Computed values

[DFT (r2SCAN)] beta-niobium hemicarbide, niobium-site silver (Ag(Nb)), 1-in-18 replacement: density of states N(E) averaged over approximately EF ± 0.4 eV = 0.456 states/eV per atom
[DFT (r2SCAN)] La2PdSb2 [P63mc], neutral Pd interstitial, 40-atom cell: density of states N(E) averaged over approximately EF ± 0.4 eV = 0.190 states/eV per atom
[hybrid DFT (HSE06)] N4 Ta1 W3 [Pmm2], neutral missing tantalum atom (V(Ta)), periodic cell with 32 atoms: density of states N(E) averaged over approximately EF ± 0.4 eV = 0.323 states/eV per atom
[hybrid DFT (HSE06)] In1 Sn2 Y2 [P4/mbm], neutral missing indium atom (V(In)), periodic cell with 30 atoms: density of states N(E) averaged over approximately EF ± 0.4 eV = 0.376 states/eV per atom
[hybrid DFT (HSE06)] Cu11 In9 [P2/m]: density of states N(E) averaged over approximately EF ± 0.4 eV = 0.219 states/eV per atom
[rev-vdW-DF2] Cu1 Ni1 O2 [I4_122]: density of states N(E) averaged over approximately EF ± 0.4 eV = 0.563 states/eV per atom
[DFT (r2SCAN)] Ge1 Hf2 [I4/mcm], hafnium-site titanium (Ti(Hf)), 1-in-16 replacement: density of states N(E) averaged over approximately EF ± 0.4 eV = 0.401 states/eV per atom
[r²SCAN+SOC] C1 Hf2 Ru6 [Fm-3m], carbon-site nitrogen (N(C)), 1-in-4 replacement: density of states N(E) averaged over approximately EF ± 0.4 eV = 0.894 states/eV per atom
[DFT (r2SCAN)] TaSi2 [P3212], Ga substituting for Si, 1 in 18: density of states N(E) averaged over approximately EF ± 0.4 eV = 0.275 states/eV per atom
[DFT (r2SCAN)] Lu3 Pd4 [R-3], palladium-site copper (Cu(Pd)) (site 2 of 3), 1-in-16 replacement: density of states N(E) averaged over approximately EF ± 0.4 eV = 0.463 states/eV per atom
[r²SCAN+D4] Ag1 Ba3 O9 Sb2 [P-3m1], neutral antisite silver on the antimony sublattice (Ag(Sb)), periodic cell with 45 atoms (remark: doubtful: a missing or small moment may come from starting with too little spin, or none): density of states N(E) averaged over approximately EF ± 0.4 eV = 0.184 states/eV per atom
[DFT (PBEsol)] Hf5 N5 Zr1 [C2/m], neutral oxygen interstitial (O(i)), periodic cell with 44 atoms: density of states N(E) averaged over approximately EF ± 0.4 eV = 0.341 states/eV per atom
[BLYP] Ca2 Ni2 Zn1 [Immm], neutral antisite calcium on the zinc sublattice (Ca(Zn)), periodic cell with 40 atoms: density of states N(E) averaged over approximately EF ± 0.4 eV = 0.518 states/eV per atom
[DFT (PBEsol)] Al9 Nb1 Ti2 [C2/m], aluminum-site tin (Sn(Al)) (site 2 of 5), 1-in-27 replacement: density of states N(E) averaged over approximately EF ± 0.4 eV = 0.338 states/eV per atom
[N12] Ga2 Hf5 Sb1 [Fmmm], neutral antisite antimony on the gallium sublattice (Sb(Ga)), periodic cell with 32 atoms: density of states N(E) averaged over approximately EF ± 0.4 eV = 0.937 states/eV per atom
[hybrid DFT (HSE06)] O9 Sr3 Ta2 Ti1 [P-3m1], neutral missing strontium atom (V(Sr)) (site 1 of 2), periodic cell with 45 atoms: density of states N(E) averaged over approximately EF ± 0.4 eV = 0.182 states/eV per atom